Computed values

r2SCAN+U run on Hf₂MoO₆ (P-1) finished: minimum Mo–O interatomic distance = 2.01 Å, minimum Hf–O interatomic distance = 2.07 Å
r2SCAN run on HfTi₂Pd₄Sb₄ (I-42m) finished: phonon frequency ω of the mode with the highest Raman intensity = 168 1/cm, strongest Raman peak area as % of total spectral area = 20, scattering efficiency per unit path length and solid angle of the strongest Raman peak = 2800 ×10⁻⁹ per cm per sr, Raman efficiency summed over all modes = 14000 ×10⁻⁹ per cm per sr, average electronic contribution to the dielectric constant = 19.31
r2SCAN with spin–orbit coupling run on Ba₂ScO₃F (I4mm), holes finished: thermoelectric power at 900 K and a carrier density of 1e+18 cm⁻³ = 789 uV/K, thermoelectric power at 900 K and a carrier density of 1e+19 cm⁻³ = 591 uV/K, thermoelectric power at 900 K and a carrier density of 1e+20 cm⁻³ = 393 uV/K, thermoelectric power at 900 K and a carrier density of 1e+21 cm⁻³ = 206 uV/K
HSE06 with spin–orbit coupling run on MgHgS₂ (R3m), holes finished: thermoelectric power at 300 K and a carrier density of 1e+18 cm⁻³ = 586 uV/K, thermoelectric power at 300 K and a carrier density of 1e+19 cm⁻³ = 389 uV/K, thermoelectric power at 300 K and a carrier density of 1e+20 cm⁻³ = 198 uV/K, thermoelectric power at 300 K and a carrier density of 1e+21 cm⁻³ = 53 uV/K
r2SCAN run on PrPS (Pnma) finished: Pr root mean square displacement (1D RMSD) at 298 K = 0.076 Å, P root mean square displacement (1D RMSD) at 298 K = 0.086 Å, S root mean square displacement (1D RMSD) at 298 K = 0.080 Å
r2SCAN with spin–orbit coupling run on BiGaTeO₆ (P312), negative charge carriers (e⁻) finished: maximum S²σ/τ at 300 K for abs(S) ≥ 100 μV/K = 5.0 ×10¹⁰ W/(m K² s)
r2SCAN and r2SCAN+rVV10 run on CsAl(NH₂)₄ (P4/n) finished: static k value = 8.8
HSE06 with spin–orbit coupling run on Ge₄Te₃Se (R3m) finished: Seebeck coefficient α at 300 K without doping = 201 uV/K, Seebeck coefficient α at 600 K without doping = 151 uV/K, Seebeck coefficient α at 900 K without doping = 127 uV/K
r2SCAN run on MgCr₅S₈ (I-4m2), at 300 K finished: κL = 12 W/m-K, lattice thermal conductivity κ_pure of isotopically pure material = 12 W/m-K, lattice thermal conductivity of a polycrystal with 100 nm grains = 5.8 W/m-K, lattice thermal diffusivity αL = 6.0 mm²/s, CV per unit volume = 1.97 MJ/(m³ K), heat-capacity-weighted anharmonic phonon linewidth as a percentage of frequency = 0.62
r2SCAN with spin–orbit coupling run on chalcostibite CuSbS₂, negative charge carriers (e⁻) (remark: The undoped crystal's own electrons and holes change the coefficient by 10 μV/K or more up to 10¹⁸ per cm³ at 900 K, and the second set's often at heavier doping and lower temperature too. Those values hang on the gap, and on giving electrons and holes the same relaxation time. r2SCAN usually makes a gap too narrow. HSE06 gives these bands a gap of 1.60 eV) finished: thermoelectric power at 300 K and a carrier density of 1e+18 cm⁻³ = -628 uV/K, thermoelectric power at 300 K and a carrier density of 1e+19 cm⁻³ = -430 uV/K, thermoelectric power at 300 K and a carrier density of 1e+20 cm⁻³ = -239 uV/K, thermoelectric power at 300 K and a carrier density of 1e+21 cm⁻³ = -82 uV/K
r2SCAN run on Rb₂LiAsO₄ (Cmc2₁) finished: optical dielectric constant = 2.56, ε_ion = 4.61, refractive index n = 1.60, n_max − n_min = 0.007, below-bandgap Fresnel reflectance = 0.053, electronic polarizability = 10.9 Å³ per formula unit
r2SCAN run on Sr3Cu2O5 (Immm) finished: O rms displacement from equilibrium along a, ⟨u_a²⟩^(1/2), at 298 K = 0.097 Å, r.m.s. amplitude of vibration of oxygen parallel to the b axis at 298 K = 0.077 Å, rms displacement of O along c at 298 K = 0.074 Å